| Crystal | Case | Functional | Remark | Result |
|---|---|---|---|---|
| hydrogenated amorphous silicon carbonitride (SiCN:H) with 39% H (modelled as Si36N22C28H54) | reaction Si-CH3 + H2S → Si-SH + CH4 of one molecule with one Si-CH3 bond, at one 1.87 Å bond picked as typical, with the attacked Si bonded to 1 H and 3 C, and the leaving C to 3 H and 1 Si at angles of 105°, 113° and 114° to the bond | PBE0-D3(BJ) on r2SCAN+rVV10 geometries | the glass is a bond-switching model | theoretical Γ-point band gap of the cell before the molecule is introduced 5.46 eV; theoretical supercell band gap at Γ with the unreacted molecule nearby 5.47 eV; theoretical E_g(Γ) of the product cell 5.47 eV |
| amorphous SiBCN with 8 at.% H (Si₂₈B₂₄N₅₄C₈H₁₀ model) | reaction B-N + NH3 → B-NH2 + H-N of one molecule with one B-N bond, one 1.51 Å bond screened for low product energy, nearest neighbours 3 N for the attacked B and 1 B plus 2 Si for the leaving N, whose remaining bonds lie 96° and 105° from this one | PBE0-D3(BJ) on r2SCAN+rVV10 geometries | the glass is a bond-switching model; this glass's gap and easiest reactions may be those of defects | theoretical Γ-point band gap of the cell before the molecule is introduced 3.82 eV; theoretical supercell band gap at Γ with the unreacted molecule nearby 3.81 eV; theoretical E_g(Γ) of the product cell 3.92 eV |
| amorphous phase of Si₂N₂O | reaction Si-O + H2O → Si-OH + H-O of one molecule with one Si-O bond, scissile bond 1.67 Å, one site picked for low product energy, Si reaction center bound to 2 O and 2 N, departing O bound to 2 Si at 89° from the scissile bond | PBE0-D3(BJ) on r2SCAN+rVV10 geometries | a learned potential made the glass; the highest of 2 saddles | theoretical zone-centre energy gap of the cell at the reaction's saddle point 4.95 eV |
| porous organosilicate glass (SiCOH) with two methyl groups to three Si (modelled as Si27C18O45H54) | reaction Si-O + H2O → Si-OH + H-O of one molecule with one Si-O bond, at one 1.63 Å bond picked for a low product, with the attacked Si bonded to 3 O and 1 C, and the leaving O to 2 Si at an angle of 160° to the bond | r2SCAN+rVV10 | the glass is a bond-switching model | theoretical Γ-point band gap of the cell before the molecule is introduced 6.33 eV; theoretical supercell band gap at Γ with the unreacted molecule nearby 6.25 eV; theoretical zone-centre energy gap of the cell at the reaction's saddle point 5.76 eV; theoretical E_g(Γ) of the product cell 6.21 eV |
| amorphous SiOCN with 11 at.% H (Si₄₀O₄₀N₁₈C₁₀H₁₄ model) | reaction Si-N + H2O → Si-OH + H-N of one molecule with one Si-N bond, for one 1.73 Å bond taken as typical, with N (3-fold coordinated by Si, at 116° and 118° to the bond) displaced from the attacked Si (coordinated to 2 O, 1 N and 1 C) | PBE0-D3(BJ) on r2SCAN+rVV10 geometries | the glass is a bond-switching model | theoretical Γ-point band gap of the cell before the molecule is introduced 6.46 eV; theoretical supercell band gap at Γ with the unreacted molecule nearby 6.41 eV |
| organosilicate glass (SiCOH) with CH2 as a quarter of its bridges (modelled as Si32C16O48H32) | reaction Si-O + HCl → Si-Cl + H-O of one molecule with one Si-O bond, at one 1.63 Å bond picked as typical, with the attacked Si bonded to 3 O and 1 C, and the leaving O to 2 Si at an angle of 140° to the bond | PBE0-D3(BJ) on r2SCAN+rVV10 geometries | the glass is a bond-switching model; the attacked bond doesn't fully break | theoretical zone-centre energy gap of the cell at the reaction's saddle point 6.70 eV; theoretical E_g(Γ) of the product cell 6.84 eV |
| amorphous Si₂₈B₆P₄O₇₅ (BPSG, 3 B : 2 P : 14 Si) | reaction Si-O + HF → Si-F + H-O of one molecule with one Si-O bond, attack on Si bonded to 4 O, cleaving one typical 1.61 Å bond to O that bridges 2 Si at 137° | PBE0-D3(BJ) on r2SCAN+rVV10 geometries | the glass is a bond-switching model; the highest of 2 saddles | theoretical zone-centre energy gap of the cell at the reaction's saddle point 7.70 eV |